Simulation summary

With PBE+D3(BJ), we obtain for ordered Hf0.5Ti0.5S2 (P2/m, #10) (external pressure of 2 GPa) a longest distance from Ti to its first shell of neighbours of 2.427 Å and a change in volume of -4.507 %.
Calculations on AgTi2 (I4/mmm, #139) (+3% uniaxial deformation along [110]) with LDA (remark: doubtful) yield a longest distance from Ti to its first shell of neighbours of 2.889 Å.
With GGA-PBE, we obtain for TiFe2O5 (Cmc2_1, #36) (+3% uniaxial deformation along [100]) a longest distance from Ti to its first shell of neighbours of 2.067 Å and a mean transverse strain of -1.151 %.
With GGA-PBE, we obtain for ordered Hf0.5Ti0.5O2 (Pmmn, #59) (external pressure of 20 GPa) a longest distance from Ti to its first shell of neighbours of 1.950 Å and a change in volume of -9.340 %.
With GGA-PBE, we obtain for ordered Hf0.5Ti0.5Si (Pmc2_1, #26) a longest distance from Ti to its first shell of neighbours of 2.817 Å.
With GGA-PBEsol, we obtain for TiCrCN (Cm, #8) ((001) plane strained biaxially by -1.2%) a longest distance from Ti to its first shell of neighbours of 2.099 Å and a strain normal to the (001) plane of 0.716 %.
Calculations on ordered Ba0.5Sr0.5Zr0.5Ti0.5O3 (Pmmm, #47) (external pressure of 8 GPa) with GGA-PBE yield a longest distance from Ti to its first shell of neighbours of 2.028 Å and a change in volume of -4.495 %.
Calculations on TiTaO4 (Cmmm) with GGA-PBEsol yield a longest distance from Ti to its first shell of neighbours of 2.011 Å.
With GGA-PBEsol, we obtain for Co2TaTiSi2 (Pmn2_1, #31) a longest distance from Ti to its first shell of neighbours of 2.874 Å.
Calculations on NbW2TiO8 (P2/m, #10) ((010) plane strained biaxially by +2%) with GGA-PBEsol yield a longest distance from Ti to its first shell of neighbours of 2.050 Å and a strain normal to the (010) plane of -1.575 %.
With GGA-PBEsol, we obtain for PtTiSi2 (Pm, #6) (+3% uniaxial deformation along [100]) a longest distance from Ti to its first shell of neighbours of 3.107 Å and a mean transverse strain of -1.316 %.
With GGA-PBE, we obtain for TiGeSi (C2/c, #15) (+2% uniaxial deformation along [001]) a longest distance from Ti to its first shell of neighbours of 2.859 Å and a mean transverse strain of -0.402 %.
Calculations on Nb2Ta2TiN5 (C2/m, #12) ((010) plane strained biaxially by +3%) with GGA-PBEsol yield a longest distance from Ti to its first shell of neighbours of 2.301 Å and a strain normal to the (010) plane of -1.230 %.
With r²SCAN, we obtain for ZrTi3N4 (Cmmm) (-1.6% biaxial strain in the (001) plane) a longest distance from Ti to its first shell of neighbours of 2.165 Å and a strain normal to the (001) plane of 1.062 %.
With GGA-PBE, we obtain for VTi3Si2Ge2 (Pmmm, #47) a longest distance from Ti to its first shell of neighbours of 2.949 Å.
Calculations on Al6WTi (C2/m, #12) (+3% uniaxial deformation along [010]) with r²SCAN yield a longest distance from Ti to its first shell of neighbours of 2.852 Å and a mean transverse strain of -0.722 %.
With GGA-PBEsol, we obtain for VTi3Si4 (Pm, #6) (external pressure of 5 GPa) a longest distance from Ti to its first shell of neighbours of 2.704 Å and a change in volume of -2.872 %.
Calculations on TiF2Cl2 (Cmmm, #65) ((010) plane strained biaxially by +0.5%) with r2SCAN+D3(BJ) yield a longest distance from Ti to its first shell of neighbours of 1.952 Å and a strain normal to the (010) plane of -0.101 %.
Calculations on TiSnBa2O6 (Amm2, #38) ((001) plane strained biaxially by +0.5%) with GGA-PBEsol yield a longest distance from Ti to its first shell of neighbours of 1.960 Å and a strain normal to the (001) plane of -0.306 %.
Calculations on HfTi3O8 (Pmmm) (+0.8% uniaxial strain along [010]) with r²SCAN yield a longest distance from Ti to its first shell of neighbours of 2.026 Å and a mean transverse strain of -0.117 %.
Calculations on NbTi5 (Pmmm, #47) ((010) plane strained biaxially by +1.2%) with GGA-PBE yield a longest distance from Ti to its first shell of neighbours of 3.102 Å and a strain normal to the (010) plane of -2.041 %.
Calculations on Nb3TiO8 (Cmmm) (-1.5% uniaxial strain along [010]) with GGA-PBE yield a longest distance from Ti to its first shell of neighbours of 2.043 Å and a mean transverse strain of 0.334 %.
Calculations on BaHfTi2O7 (Imma) (at 16 GPa) with r²SCAN yield a longest distance from Ti to its first shell of neighbours of 1.989 Å and a change in volume of -7.366 %.
Calculations on TiTaW2Co12 (Amm2) (-1.5% biaxial strain in the (001) plane) with GGA-PBEsol yield a longest distance from Ti to its first shell of neighbours of 2.553 Å and a strain normal to the (001) plane of 0.993 %.
With GGA-PBE, we obtain for ordered Zr0.5Ti0.5Si2 (F222, #22) a longest distance from Ti to its first shell of neighbours of 3.303 Å.
Calculations on TiSi (Cmmm) (-1.6% uniaxial strain along [001]) with GGA-PBE yield a longest distance from Ti to its first shell of neighbours of 2.837 Å and a mean transverse strain of 0.658 %.
Calculations on ordered Zr0.5Ti0.5Cl4 (P2, #3) ((001) plane strained biaxially by +1.5%) with r2SCAN+D3(BJ) yield a longest distance from Ti to its first shell of neighbours of 2.574 Å and a strain normal to the (001) plane of -0.526 %.
Calculations on VTiO4 (Cmmm, #65) ((010) plane strained biaxially by -0.5%) with GGA-PBEsol yield a longest distance from Ti to its first shell of neighbours of 1.994 Å and a strain normal to the (010) plane of 0.173 %.
Calculations on Ti4HfC2N3 (Imm2, #44) ((001) plane strained biaxially by +1%) with GGA-PBE yield a longest distance from Ti to its first shell of neighbours of 2.250 Å and a strain normal to the (001) plane of -0.521 %.
Calculations on VMoTi2Si4 (Pmm2, #25) with GGA-PBE yield a longest distance from Ti to its first shell of neighbours of 2.938 Å.
With GGA-PBE, we obtain for TiSi2O6 (C222, #21) (-2.4% uniaxial deformation along [010]) a longest distance from Ti to its first shell of neighbours of 1.810 Å and a mean transverse strain of 0.782 %.
Calculations on PdPtTi2Si4 (Pm, #6) (-2% uniaxial deformation along [010]) with r²SCAN yield a longest distance from Ti to its first shell of neighbours of 2.932 Å and a mean transverse strain of 0.990 %.